Calculated properties

hexagonal Y3PdZn3Si2 (P-62m, no. 189)
functional: PBEsol
formation enthalpy: -0.7 eV atom⁻¹

tetragonal CuZn2Al (I-4m2, no. 119)
functional: HSE06
minimum optical phonon frequency ω_min at the Γ point (imaginary modes negative): 125.6 cm^-1